Computed values

OPb<sub>2</sub>S (P-4m2, tetragonal); LAK; harmonic mean of the directional hole effective masses 1.155 mₑ
N<sub>2</sub>NaNb (R-3m, rhombohedral), +2% biaxial strain parallel to (0001); DFT (r2SCAN); harmonic mean of the directional hole effective masses 0.336 mₑ; energy difference ΔE with respect to the unstrained lattice 13.85 meV atom⁻¹; mean in-plane stress (negative in compression) 9.207 GPa
C<sub>6</sub>Si<sub>5</sub>Zr (P3m1, trigonal); DFT-PBEsol (remark: doubtful); harmonic mean of the directional hole effective masses 0.864 mₑ
GeSi<sub>4</sub>Sn (P3m1, trigonal); revPBE (remark: doubtful: the gap is so narrow that the bands may be inverted); harmonic mean of the directional hole effective masses 0.152 mₑ
cubic barium titanium oxide, +1% biaxial strain parallel to (111); DFT-PBE; harmonic mean of the directional hole effective masses 1.170 mₑ; energy difference ΔE with respect to the unstrained lattice 2.642 meV atom⁻¹; mean in-plane stress (negative in compression) 3.494 GPa
AlGa<sub>7</sub>N<sub>8</sub> (Cm, monoclinic); DFT-PBEsol; harmonic mean of the directional hole effective masses 0.447 mₑ
Mo<sub>3</sub>S<sub>8</sub>W (Imm2, orthorhombic), -1% biaxial strain parallel to (010); vdW-DF-C09; harmonic mean of the directional hole effective masses 0.737 mₑ
Bi<sub>2</sub>BrClO<sub>4</sub>Sr<sub>2</sub> (Amm2, orthorhombic); DFT-PBEsol; harmonic mean of the directional hole effective masses 2.829 mₑ
aluminium niobate (Pmn2<sub>1</sub>, orthorhombic); DFT-PBEsol (remark: doubtful); harmonic mean of the directional hole effective masses 1.135 mₑ
AlGaLa<sub>2</sub>O<sub>6</sub> (R-3, rhombohedral); PBE+D3 (remark: doubtful); harmonic mean of the directional hole effective masses 1.661 mₑ
Al<sub>2</sub>CaO<sub>6</sub>Ti (R32, rhombohedral); DFT-PBE (remark: doubtful); harmonic mean of the directional hole effective masses 1.021 mₑ
Ba2ZrSnO6 (Fm-3m), at 4 GPa; DFT-PBEsol (remark: doubtful); harmonic mean of the directional hole effective masses 1.166 mₑ
AgInO<sub>6</sub>Ti<sub>2</sub> (I-42m, tetragonal); DFT-PBE; harmonic mean of the directional hole effective masses 2.209 mₑ
S<sub>3</sub>SeW<sub>2</sub>, nanosheet, isotropic in-plane strain of +2%; GFN1-xTB (tight binding); harmonic mean of the directional hole effective masses 1.025 mₑ; energy difference ΔE with respect to the unstrained lattice 9.745 meV atom⁻¹; mean normal membrane stress (tension positive) 2.501 N/m
MgSe<sub>3</sub>Zn<sub>2</sub> (P3m1, trigonal); DFT-PBE; harmonic mean of the directional hole effective masses 0.281 mₑ; Hill shear modulus 22.11 GPa; Young's modulus E in the Hill approximation 58.08 GPa; C<sub>11</sub> 87.20 GPa; C<sub>12</sub> 36.37 GPa
Al<sub>2</sub>Ga<sub>2</sub>N<sub>5</sub>Sc (P-1, triclinic); DFT-PBEsol; harmonic mean of the directional hole effective masses 0.683 mₑ
indium monoselenide, nanosheet; DFT-PBE; harmonic mean of the directional hole effective masses 3.862 mₑ
Al<sub>2</sub>HfO<sub>6</sub>Sr (P4/mmm, tetragonal); DFT (r2SCAN) (remark: doubtful); harmonic mean of the directional hole effective masses 0.860 mₑ
S<sub>4</sub>Se<sub>2</sub>W<sub>3</sub>, nanosheet, isotropic in-plane strain of +2.4%; DFT-PBEsol; harmonic mean of the directional hole effective masses 2.072 mₑ; energy difference ΔE with respect to the unstrained lattice 17.04 meV atom⁻¹; mean normal membrane stress (tension positive) 3.789 N/m
Sr2OCl2 (Cmmm); revPBE (remark: doubtful); harmonic mean of the directional hole effective masses 2.232 mₑ
YGaAlN3 (P21), +2.4% uniaxial strain along [010], other dimensions held; DFT-PBE; harmonic mean of the directional hole effective masses 1.348 mₑ; energy difference ΔE with respect to the unstrained lattice 5.249 meV atom⁻¹; axial stress under uniaxial loading (tensile positive) 5.425 GPa
KLiMn<sub>3</sub>O<sub>6</sub> (C2, monoclinic); PBE+U (remark: doubtful: the run may have ended in a false, metastable or unconverged electronic or spin state); harmonic mean of the directional hole effective masses 2.340 mₑ; maximum atom-resolved spin moment 3.842 μB
GaIn<sub>3</sub>P<sub>4</sub> (Cm, monoclinic), +0.75% biaxial strain parallel to (001); DFT (LDA) (remark: doubtful: the gap is so narrow that the bands may be inverted); harmonic mean of the directional hole effective masses 0.069 mₑ
Ge<sub>3</sub>O<sub>8</sub>Si (P3m1, trigonal); DFT-PBE (remark: doubtful); harmonic mean of the directional hole effective masses 2.050 mₑ